{"formula": "amorphous phase of InGaZnO₄ (3 K/ps quench)", "case": "In atom (neighbours O at 2.14, 2.15, 2.18, 2.22, 2.31 and 2.52 Å; nearest metal Zn at 3.03 Å; 2.76 Å from the defect) at interstitial H (charge 0; as H on metal; nearest metals In at 2.0 Å, Ga at 2.1 Å, Ga at 2.7 Å, Ga at 2.7 Å and In at 2.8 Å)", "xc": "r2SCAN", "remark": "a learned potential made the glass; the structure isn't a minimum in HSE06; this method's Ga and In couplings were 30 to 70% too small in two measured radicals; the isotropic part lacks core polarization; this form is never the stable one in HSE06", "isotropic ¹¹⁵In hyperfine coupling [MHz]": -39.3, "principal ¹¹⁵In hyperfine value (smallest in size) [MHz]": -38.3, "principal ¹¹⁵In hyperfine value (middle in size) [MHz]": -39.1, "principal ¹¹⁵In hyperfine value (largest in size) [MHz]": -40.5}